DFT results

| Crystal | Symmetry | Theory | Result |
|---|---|---|---|
| hexagonal Hf5Zn | P-62m | PET-OMAD-S (machine-learned potential) | shear modulus (Hill average) 43.49 GPa; Young's modulus (Hill average) 113.7 GPa; elastic constant C11 154.7 GPa; elastic constant C12 67.37 GPa; elastic constant C13 66.16 GPa; elastic constant C33 174.0 GPa |
| tetragonal Pb4MgTeSe4 | I4/m | PET-OMAD-S (machine-learned potential) | shear modulus (Hill average) 21.59 GPa; Young's modulus (Hill average) 55.88 GPa; elastic constant C11 98.35 GPa; elastic constant C12 25.44 GPa; elastic constant C13 10.70 GPa; elastic constant C33 116.9 GPa |
| orthorhombic Cu2GeS2Se | Imm2 | HISS | shear modulus (Hill average) 34.64 GPa; Young's modulus (Hill average) 89.69 GPa; Poisson's ratio (Hill average) 0.294; longitudinal speed of sound in a polycrystal 4.941 km/s; transverse speed of sound in a polycrystal 2.667 km/s; elastic Debye temperature 329.4 K |
| rhombohedral Mg3ZnSe4 | R-3m | PET-MAD-S 1.6 (machine-learned potential) | shear modulus (Hill average) 36.98 GPa; Young's modulus (Hill average) 94.04 GPa; elastic constant C11 122.3 GPa; elastic constant C12 45.71 GPa; elastic constant C13 37.77 GPa; elastic constant C33 130.3 GPa |
| orthorhombic MgCd3S3Te | Pmn21 | PBEsol | shear modulus (Hill average) 15.81 GPa; Young's modulus (Hill average) 43.20 GPa; Poisson's ratio (Hill average) 0.366; longitudinal speed of sound in a polycrystal 4.027 km/s; transverse speed of sound in a polycrystal 1.850 km/s |
| hexagonal Zr2PdN | P63/mmc | PET-MAD-S 1.6 (machine-learned potential) | shear modulus (Hill average) 52.83 GPa; Young's modulus (Hill average) 142.1 GPa; elastic constant C11 230.8 GPa; elastic constant C12 97.30 GPa; elastic constant C13 118.1 GPa; elastic constant C33 251.3 GPa |
| tetragonal EuCuCoP2 | I-4m2 | MACE-MPA-0 (machine-learned potential) | shear modulus (Hill average) 56.56 GPa; Young's modulus (Hill average) 139.5 GPa; elastic constant C11 206.5 GPa; elastic constant C12 55.51 GPa; elastic constant C13 59.88 GPa; elastic constant C33 87.56 GPa |
| monoclinic K2NaLiZn2O4 | Cm | MACE-MPA-0 (machine-learned potential) | shear modulus (Hill average) 22.04 GPa; Young's modulus (Hill average) 54.96 GPa; Poisson's ratio (Hill average) 0.247; longitudinal speed of sound in a polycrystal 4.433 km/s; transverse speed of sound in a polycrystal 2.569 km/s; elastic Debye temperature 343.7 K |
| TiHfCN | I-4m2 | MACE-MPA-0 (machine-learned potential) | shear modulus (Hill average) 194.0 GPa; Young's modulus (Hill average) 470.3 GPa; elastic constant C11 568.6 GPa; elastic constant C12 133.5 GPa; elastic constant C13 125.5 GPa; elastic constant C33 545.0 GPa |
| orthorhombic MgNiAl2 | Cmcm | PET-OMAD-S (machine-learned potential) | shear modulus (Hill average) 40.84 GPa; Young's modulus (Hill average) 105.8 GPa; Poisson's ratio (Hill average) 0.295; longitudinal speed of sound in a polycrystal 6.182 km/s; transverse speed of sound in a polycrystal 3.335 km/s; elastic Debye temperature 444.7 K |
| trigonal Cd5ZnSe4Te2 | P3m1 | PBEsol | shear modulus (Hill average) 14.60 GPa; Young's modulus (Hill average) 39.78 GPa; elastic constant C11 66.35 GPa; elastic constant C12 39.52 GPa; elastic constant C13 34.61 GPa; elastic constant C33 83.87 GPa |
| orthorhombic TaPtAl | Imma | EAM (force field) | shear modulus (Hill average) 35.65 GPa; Young's modulus (Hill average) 99.19 GPa; Poisson's ratio (Hill average) 0.391; longitudinal speed of sound in a polycrystal 3.869 km/s; transverse speed of sound in a polycrystal 1.636 km/s; elastic Debye temperature 215.2 K |